DFT results

1. Mo2VTi2 (R-3m), (11-20) facet: DFT (r2SCAN) (remark: on (11−20), O next to Ti and V, H to Mo, Ti and V) DFT-r2SCAN energy of side-by-side H2O dissociation products -3.48 eV
2. Bi4Pt3Te2 (P31m), (0001) facet: DFT (r2SCAN) (remark: on the Bi side of (0001), O next to Bi, H to Pt) DFT-r2SCAN energy of side-by-side H2O dissociation products 0.68 eV
3. Sn4Na3S8 (C2/m), (100) facet: DFT (r2SCAN) (remark: on (100), O next to Na and Sn, H to S) DFT-r2SCAN energy of side-by-side H2O dissociation products 0.46 eV
4. monoclinic Nb6C5 (C2/m), (131) facet: DFT (r2SCAN) (remark: on (131), next to Nb) DFT-r2SCAN energy of side-by-side H2O dissociation products -1.51 eV
5. CoLaGe2 (Cmcm), (131) facet: DFT (r2SCAN) (remark: on (131), O next to La, H to Ge) DFT-r2SCAN energy of side-by-side H2O dissociation products -1.18 eV
6. Gd3Au2In3 (P-62m), (11-21) surface: DFT (r2SCAN) (remark: on the In side of (11−21), O next to Gd, H to Gd and In) DFT-r2SCAN energy of side-by-side H2O dissociation products -2.03 eV
7. AlB2-type manganese diboride (P6/mmm), (0001) facet: DFT (r2SCAN) (remark: on (0001), O next to Mn, H to B) DFT-r2SCAN energy of side-by-side H2O dissociation products -1.38 eV
8. MoHfN (P4/nmm), (001) facet: DFT (r2SCAN) (remark: on (001), O next to Hf, H to N) DFT-r2SCAN energy of side-by-side H2O dissociation products -0.61 eV
9. Bi2InNa3 (P2_1/c), (21-1) facet: DFT (r2SCAN) (remark: on (21−1), O next to Na, H to Bi) DFT-r2SCAN energy of side-by-side H2O dissociation products -0.60 eV
10. GaRu4Mn2Ge (R-3m), (11-20) facet: DFT (r2SCAN) (remark: on (11−20), next to Mn and Ru) DFT-r2SCAN energy of side-by-side H2O dissociation products -1.35 eV
11. GaAu11Sr (C2/m), (110) facet: DFT (r2SCAN) (remark: on the SrAu3 side of (110), O next to Au and Sr, H to Au) DFT-r2SCAN energy of side-by-side H2O dissociation products -0.31 eV
12. CrAs (P63/mmc), (10-10) surface: DFT (r2SCAN) (remark: on (10−10), O next to Cr, H to As) DFT-r2SCAN energy of side-by-side H2O dissociation products -1.90 eV